Calculated properties

Calculations on interstitial hydrogen (H_i) in Cs2C2O4 (space group P2_1/c) (growth conditions giving the lowest defect formation energy) with r2SCAN with HSE06 band edges yield a defect formation energy ΔH_D,q (q = +1, E_F = E_V) of -0.81 eV, a defect formation energy ΔH_D,q (q = 0, E_F = E_V) of 2.63 eV and a defect formation energy ΔH_D,q (q = -1, E_F = E_V) of 5.34 eV. Calculations on an yttrium vacancy (VY) in WY6O12 (space group R-3) (growth conditions giving the lowest defect formation energy) with r2SCAN with HSE06 band edges yield a defect formation energy ΔH_D,q (q = +3, E_F = E_V) of 2.09 eV, a defect formation energy ΔH_D,q (q = +1, E_F = E_V) of 3.77 eV, a defect formation energy ΔH_D,q (q = 0, E_F = E_V) of 5.48 eV, a defect formation energy ΔH_D,q (q = -1, E_F = E_V) of 7.09 eV, a defect formation energy ΔH_D,q (q = -2, E_F = E_V) of 8.52 eV and a defect formation energy ΔH_D,q (q = -3, E_F = E_V) of 10.41 eV. With r2SCAN with HSE06 band edges, we obtain for La on Sr's site in SrTeO4 (space group Pbcn) (in the growth that favours it most) a defect formation energy ΔH_D,q (q = +1, E_F = E_V) of -2.51 eV and a defect formation energy ΔH_D,q (q = -1, E_F = E_V) of 5.00 eV. Calculations on lithium on the strontium site (LiSr) in Al4SrO7 (space group C2/c) (growth conditions giving the lowest defect formation energy) with r2SCAN with HSE06 band edges (remark: further charges may be stable) yield a defect formation energy ΔH_D,q (q = 0, E_F = E_V) of 2.64 eV and a defect formation energy ΔH_D,q (q = -1, E_F = E_V) of 4.31 eV. Calculations on P on Si's site in SiSe2 (space group I4/mcm) (in the growth that favours it most) with r2SCAN+rVV10 with HSE06 band edges yield a defect formation energy ΔH_D,q (q = +1, E_F = E_V) of -0.10 eV, a defect formation energy ΔH_D,q (q = 0, E_F = E_V) of 0.96 eV and a defect formation energy ΔH_D,q (q = -1, E_F = E_V) of 2.69 eV. Calculations on a gallium vacancy (VGa) in luzonite Ga0.75Al0.25As (space group P-43m) (growth conditions giving the lowest defect formation energy) with r2SCAN with HSE06 band edges (remark: further charges may be stable) yield a defect formation energy ΔH_D,q (q = +3, E_F = E_V) of 2.31 eV, a defect formation energy ΔH_D,q (q = +2, E_F = E_V) of 2.75 eV, a defect formation energy ΔH_D,q (q = +1, E_F = E_V) of 2.83 eV, a defect formation energy ΔH_D,q (q = 0, E_F = E_V) of 3.13 eV, a defect formation energy ΔH_D,q (q = -1, E_F = E_V) of 3.36 eV and a defect formation energy ΔH_D,q (q = -2, E_F = E_V) of 4.04 eV. Calculations on interstitial H in K2LiInAs2 (space group Cmce) (in the growth that favours it most) with r2SCAN+rVV10 with HSE06 band edges yield a defect formation energy ΔH_D,q (q = +1, E_F = E_V) of 0.67 eV and a defect formation energy ΔH_D,q (q = -1, E_F = E_V) of 2.78 eV. Calculations on a tin vacancy (VSn) in kesterite SnZnCu2S4 (growth conditions giving the lowest defect formation energy) with r2SCAN with HSE06 band edges yield a defect formation energy ΔH_D,q (q = +2, E_F = E_V) of 2.99 eV, a defect formation energy ΔH_D,q (q = +1, E_F = E_V) of 3.16 eV, a defect formation energy ΔH_D,q (q = -1, E_F = E_V) of 4.41 eV and a defect formation energy ΔH_D,q (q = -3, E_F = E_V) of 6.52 eV. Calculations on a native potassium interstitial (K_i) in DyKS2 (space group R-3m) (growth conditions giving the lowest defect formation energy) with r2SCAN+rVV10 with HSE06 band edges yield a defect formation energy ΔH_D,q (q = +1, E_F = E_V) of -0.58 eV and a defect formation energy ΔH_D,q (q = 0, E_F = E_V) of 2.58 eV. With r2SCAN+rVV10 with HSE06 band edges, we obtain for a cesium vacancy (VCs) in CsAsSe2 (space group Pbca) (growth conditions giving the lowest defect formation energy) (remark: further charges may be stable) a defect formation energy ΔH_D,q (q = -1, E_F = E_V) of 1.39 eV. With r2SCAN with HSE06 band edges, we obtain for interstitial hydrogen (H_i) in MoErO4Cl (space group C2/m) (growth conditions giving the lowest defect formation energy) a defect formation energy ΔH_D,q (q = +1, E_F = E_V) of -1.11 eV, a defect formation energy ΔH_D,q (q = 0, E_F = E_V) of 1.51 eV and a defect formation energy ΔH_D,q (q = -1, E_F = E_V) of 4.89 eV. Calculations on fluorine on the oxygen site (FO) in SnGa4O7 (space group Pmn2_1) (Wyckoff position 4b at (0.14, 0.18, 0.65), most favourable chemical potential limit for the defect) with r2SCAN with HSE06 band edges yield a defect formation energy ΔH_D,q (q = +1, E_F = E_V) of -1.79 eV and a defect formation energy ΔH_D,q (q = -1, E_F = E_V) of 3.40 eV. With r2SCAN with HSE06 band edges, we obtain for interstitial hydrogen (H_i) in AuOF (space group R-3) (reservoirs: phases into which the host would decompose) a defect formation energy ΔH_D,q (q = +1, E_F = E_V) of -0.74 eV, a defect formation energy ΔH_D,q (q = 0, E_F = E_V) of 1.00 eV and a defect formation energy ΔH_D,q (q = -1, E_F = E_V) of 4.47 eV. With r2SCAN+rVV10 with HSE06 band edges, we obtain for oxygen on the tellurium site (OTe) in Bi3SbTe6 (space group R-3m) (6c site (0, 0, 0.21), most favorable growth conditions for this defect) a defect formation energy ΔH_D,q (q = 0, E_F = E_V) of 1.48 eV, a defect formation energy ΔH_D,q (q = -1, E_F = E_V) of 2.38 eV and a defect formation energy ΔH_D,q (q = -2, E_F = E_V) of 3.32 eV. Calculations on chlorine on the oxygen site (ClO) in Ca4P6O19 (space group P-1) (2i site, fractional coordinates 0.18, 0.97, 0.44, growth regime where this defect forms most readily) with r2SCAN with HSE06 band edges yield a defect formation energy ΔH_D,q (q = +1, E_F = E_V) of -1.83 eV, a defect formation energy ΔH_D,q (q = 0, E_F = E_V) of 3.36 eV and a defect formation energy ΔH_D,q (q = -1, E_F = E_V) of 7.40 eV. With r2SCAN with HSE06 band edges, we obtain for an oxygen vacancy (VO) in DyRbO2 (space group R-3m) (growth conditions giving the lowest defect formation energy) (remark: further charges may be stable) a defect formation energy ΔH_D,q (q = +2, E_F = E_V) of -4.01 eV, a defect formation energy ΔH_D,q (q = +1, E_F = E_V) of -1.34 eV and a defect formation energy ΔH_D,q (q = 0, E_F = E_V) of 2.87 eV.